## triclinic CsTiO2 (space group P1)
HSE06 hybrid DFT results
calculated band gap: 1.34 eV

## double perovskite Ca2CrSbO6
r2SCAN+U results
density: 5.06 g/cm³